Calculated properties

According to r2SCAN+rVV10, Hf0.5Zr0.5O2:Y,Ga (P21/c monoclinic), Y on 3.12% and Ga on 3.12% of cation sites, compensating vacancies on 1.56% of O sites (stress-free, one quasi-random Hf15Zr15YGaO63 cell) has an effective coordination number of Y of 6.8, a mean bond length of Y of 2.252 Å, an effective coordination number of Hf of 6.7, a mean bond length of Hf of 2.129 Å, an effective coordination number of Zr of 6.6 and a mean bond length of Zr of 2.133 Å.
According to RPBE//r2SCAN+rVV10, the etch step (*CH2)SiF2(CH3) + HCl(g) → *CH3 + SiClF2(CH3)(g) (HCl breaking the last Si-C back bond) on (101)-oriented α-cristobalite SiO2 with 4.9 single surface silanol groups per square nanometer (1.63 nm² cell) (remark: r2SCAN+rVV10 missed its lab check on barriers) has an activation barrier (from the adsorbed state) of 1.91 eV, a transition-state energy (relative to the separated reactants) of 1.82 eV and a reverse barrier (from the adsorbed products) of 2.64 eV.
According to PBEsol ΔSCF on r2SCAN+rVV10 geometries, a C atom (in C6H16NSi; bonded to 3 H and C; one of 4 alike) of reacted SiH3(NiPr2) (split into C6H16NSi (on O) and H (on Hf)) on pristine (-111) facet of m-HfO2 (coverage 0.76 per nm²) (remark: not checked against measurements; other products may be lower) has a core-level C 1s binding-energy shift (relative to C bonded to 3 H and C in gaseous SiH3(NiPr2)) of -0.23 eV.
At the HSE06 level, the adsorbed Ti atom on suspended monolayer SnS with the puckered, black-phosphorus-like structure (remark: the same atoms are lower as another defect; such values missed their lab check) shows a transition level above valence band (+1/-1) of 1.26 eV, a transition level below conduction band (+1/-1) of 0.97 eV and a transition level relative to the vacuum level (+1/-1) of -3.95 eV.
At the PBE0-D3(BJ)/SMD//B3LYP-D4 level, the aqueous reaction Si(OH)(CH3)(SiH3)2 + H2O2 → Si(OH)(CH3)(SiH3)(OSiH3) + H2O (undissociated molecules at 1 mol/L in pure water, no explicit solvent) (remark: checked against only a few measurements) shows a Gibbs energy of reaction at 25 °C of -507.0 kJ/mol.
At the r2SCAN on r2SCAN+rVV10 geometries level, a Br atom (bonded to Al of the surface) of reacted HBr (split into Br (on Al) and H (on Al)) on bare Al(111) surface (coverage 0.91 per nm²) (remark: other products may be lower) shows a Bader charge of Br (ground state) of -0.78 e, a Bader charge of Br (with the core hole, counting its charge) of -0.10 e and an adsorbate's gain of Bader electrons with the core hole (which overstates the charge transfer) of 0.32.
At the r2SCAN-D4//PBE0-D3(BJ) level, the gas-phase reaction Ti(nPr)Cl3 → TiCl3 + nPr shows a bond dissociation enthalpy at 298 K of 213.9 kJ/mol.
At the HSE06 + a hydrogenic model with r2SCAN's band mass level, an interstitial F atom in rhombohedral Sb2Te3 (remark: an unsure finite-size correction; a lower state may be missing; spin-orbit coupling matters here, and is left out; this method missed its lab check) shows a transition level above valence band (0/-1) of 0.00 eV and a transition level below conduction band (0/-1) of 0.43 eV.
According to HSE06 on r2SCAN geometries, an O atom (bonded to 2 In and 2 Zn at 2.05 to 2.13 Å) in amorphous In-Zn oxide (In:Zn = 2:1) (defect-free, quenched sample 1) (remark: such values missed their lab check; a learned potential made the glass; the sign means little, as η is near 1) has a quadrupole coupling C_Q of ¹⁷O of 2.89 MHz.
According to HSE06, an As dopant on an O site in ZnO (in its lowest form at each charge) (remark: not checked against measurements) has a lowest principal value of the elastic dipole (positive if it expands the crystal) (charge 0) of 12.5 eV, a middle principal value of the elastic dipole (positive if it expands the crystal) (charge 0) of 15.9 eV and a highest principal value of the elastic dipole (positive if it expands the crystal) (charge 0) of 16.7 eV.
According to r2SCAN+rVV10, layer-ordered wurtzite AlN with Y on 25% of cation sites, all in every second (0001) cation layer (stress-free, Al36Y12N48 cell, single domain) (remark: not checked against measurements) has a piezoelectric constant e33 of 1.44 C/m², a piezoelectric constant e31 of -0.52 C/m², a piezoelectric constant e15 of -0.51 C/m² and a piezoelectric constant e31,f of a clamped film of -1.12 C/m².
According to r2SCAN on HSE06 geometries, C on Si's site next to a vacancy of Si in diamond cubic Si (space group Fd-3m) (charge +1, spin 1/2, about C3v symmetry, nucleus: Si with 4 Si at 2.35 to 2.36 Å, 5.55 Å from the atom with the most spin, mean of 3 alike) (remark: sensitive to the k-mesh; the isotropic part lacks core polarization) has an isotropic ²⁹Si hyperfine coupling a of -7.06 MHz and an axial ²⁹Si hyperfine coupling b (A∥ = a + 2b) of -1.86 MHz.
According to HSE06 on r2SCAN geometries, an In atom (bonded to 4 O; to 5 O without the defect; 2.45 Å from the defect) at an O vacancy holding one H (charge -1; as H on metal; the missing O was bonded to 3 In and 1 Zn; nearest metals In at 2.1 Å, Zn at 2.3 Å, In at 2.5 Å, In at 2.8 Å and Ga at 3.0 Å) in InGaZnO4 (amorphous) (remark: such values missed their lab check, which had only other elements; a learned potential made the glass; it may ionize in a larger cell; metals trap two of the electrons, and in HSE06 such forms are almost never as stable as charge +1; includes a lasting rearrangement of the glass) has a quadrupole coupling C_Q of ¹¹⁵In of -268 MHz.
At the r2SCAN ΔSCF on r2SCAN+rVV10 geometries level, a Cl atom (in Cl3Ti; bonded to Ti; accepting an H bond from N; Cl-Ti 2.43 Å) of the adsorbed product of the step N-H* + TiCl4 → N-TiCl3* + HCl on (111) surface of TiN with a full NH overlayer where the next nitrogen layer would lie (coverage 1.08 per nm²) (remark: not checked against measurements; an idealized termination; the product may have lower forms) shows a core-level Cl 2p3/2 binding-energy shift (relative to Cl bonded to Ti in gaseous TiCl4, after adding the adsorbate-free surface's work function) of -6.06 eV, an initial-state part of the Cl 2p3/2 shift (relative to Cl bonded to Ti in gaseous TiCl4, after adding the adsorbate-free surface's work function) of -4.21 eV and a final-state (screening) part of the Cl 2p3/2 shift (relative to Cl bonded to Ti in gaseous TiCl4, after adding the adsorbate-free surface's work function) of -1.85 eV.
At the r2SCAN+rVV10 level, the removal of one surface atom as SiH4(g) on rearranged form of bare C54-TiSi2(001), after adsorbing 15.3 H per nm² (1.57 nm² cell) (remark: not checked against measurements; a rebuilt layer, which a real surface needn't reach; an upper bound) shows a removal energy (at the easiest site found, with any ligands taken from the surface) of 1.65 eV.
At the r2SCAN ΔSCF on r2SCAN+rVV10 geometries level, a surface Ru atom (bonded to 9 Ru, and to C and Ru of the adsorbate; level with the adsorbate-free surface's top heavy atom) beside intact adsorbed (benzene)(1,3-cyclohexadiene)ruthenium on bare Ru(0001) surface (coverage 0.99 per nm²) (remark: its lab check passed, but had no case like this; partly dissociated, with a bond stretched by over 18%; at best metastable, as a reacted form is lower) shows a core-level Ru 3d5/2 binding energy (from the Fermi level, calibrated to one measured line) of 279.73 eV, a core-level Ru 3d5/2 binding-energy shift (relative to the substrate's own line) of -0.27 eV, an initial-state part of the Ru 3d5/2 shift (relative to the substrate's own line) of -0.26 eV and a final-state (screening) part of the Ru 3d5/2 shift (relative to the substrate's own line) of -0.01 eV.
According to PBEsol, rhodium atoms randomly occupying silicon lattice sites in RhSi (space group Pnma) (3.0 per 100 lattice sites, or 6% of the Si sites) (remark: a cell changed shape, which a film might not allow) has a typical distance from Si to the nearest Si of 2.65 Å, a typical distance from Si to the nearest Rh of 2.39 Å and a typical distance from Rh to the nearest Rh of 2.82 Å.
At the LC-ωPBE-D3(BJ)/SMD//B3LYP-D4 with no outer waters level, the aqueous conversion of [Al(C2H3O2)2(H2O)4]⁺ (octahedral, singlet, ligand bound by 2 carboxyl O) to [Al(C2H3O2)2(H2O)3]⁺ (octahedral, singlet, ligand bound by 3 carboxyl O) (balanced by liquid water; ligand, in any protonation state: acetate) (remark: not checked against measurements) shows a standard Gibbs energy change at 25 °C of 5.2 kJ/mol.
According to r²SCAN, an O atom (bonded to 1 In and 2 Ga; 2.90 Å from the defect) at an O vacancy holding one H (charge +1; as H on metal; the missing O was bonded to 2 In, 1 Ga and 1 Zn; nearest metals Ga at 2.0 Å, In at 2.3 Å, In at 2.5 Å, Zn at 2.5 Å and In at 3.4 Å) in amorphous In-Ga-Zn-O (In:Ga:Zn = 5:1:3) (remark: not checked against measurements; a learned potential made the glass; without the cell's charged background, about 0.2 eV higher per unit of positive charge; with the core hole its sign may differ) has an initial-state O 1s binding-energy shift (relative to its element's mean in the defect-free film) of 0.40 eV and an initial-state O 1s binding-energy shift (relative to the same atom without the defect) of -0.13 eV.
According to ωB97M-V/C-PCM//B3LYP-D4, the aqueous cleavage of the Si-O bond of Si-OH at a corner of the cube Si8O12, whose other corners bear H (a cluster model of SiO2) by HF2⁻ (3 further explicit waters, etchant at 1 mol/L, associative path) (remark: this method missed its lab check) has a Gibbs energy barrier at 25 °C (largest rise from the reactants or any minimum reached first) of 59.8 kJ/mol and a log10 of the Eyring rate per bond in s⁻¹ (25 °C, 1 mol/L of etchant) of 2.3.
According to harmonic transition-state theory on RPBE//rev-vdW-DF2, conversion of the ring species cyclo[C(CH2CH3)CH2CH2CH2CH2CH2]* to cyclo[C(CH2CH3)CH2CH2CH2CH2CH]* with release of H* onto Mo(321) has a log10 of the forward rate constant in s⁻¹ (200 °C) of 10.3, a log10 of the forward rate constant in s⁻¹ (300 °C) of 10.8, a log10 of the forward rate constant in s⁻¹ (400 °C) of 11.2 and a log10 of the backward rate constant in s⁻¹ (300 °C, per site at unit coverages) of 4.8.
According to r2SCAN+rVV10, a free-standing (0001) film of 4 cation layers cut from hexagonal (P-3m1) La2O3 (indexed on a 3.9 × 3.9 × 6.1 Å cell, 2×2 cell, with 3 H2O taken up on each face per 53 Å² cell) (remark: this method missed its lab check; the film left that phase as it relaxed, and what it became depends on the search; the phase may yet survive in DFT) has an energy change from the bare film (per H2O taken up, negative if favorable) of -1.570 eV.
According to harmonic transition-state theory on r2SCAN+rVV10//rev-vdW-DF2, the reaction CH3NHCH2CH2N(CH3)CH3* → CH3N(CH3)CH2CH2NCH3* + H* on Ni/Si-terminated NiSi(111) (remark: the same calculation in rev-vdW-DF2 missed its lab check on barriers) has a log10 of the forward rate constant in s⁻¹ (200 °C) of 7.3, a log10 of the forward rate constant in s⁻¹ (300 °C) of 8.4, a log10 of the forward rate constant in s⁻¹ (400 °C) of 9.2, a log10 of the backward rate constant in s⁻¹ (300 °C, per site at unit coverages) of 0.4 and a log10 of the reaction probability per collision from the gas (300 °C) of 0.0.
According to transition-state theory on rev-vdW-DF2//r2SCAN+rVV10, the reaction SiH4 → SiH3* + H* (dissociative adsorption) on bare Cu(111) (0.88 nm² cell) (remark: r2SCAN+rVV10 missed its lab check on barriers) has a log10 of the rate of crossing the barrier in s⁻¹ (from the gas at 1 Torr, per free site, 300 °C) of 4.9 and a log10 of the rate of crossing the barrier in s⁻¹ (from the gas at 1 Torr, per free site, 400 °C) of 4.6.